Calculated properties

At the r2SCAN level, Rb2MnFeC6N6 (space group Fm-3m) (-1% uniaxial strain along [111]) shows a total magnetic moment per atom of 0.06 μ_B/atom.